Computed values

Q: What does DFT (r2SCAN) give for Mg2Pd9Ag [P4/mmm]?
A: The interband ε2 (3 eV) is 9.3 and the interband ε2 (5 eV) is 4.6.

Q: What does DFT (r2SCAN) give for EuCdPb [P63mc]?
A: The interband ε2 (3 eV) is 15 and the interband ε2 (5 eV) is 4.6.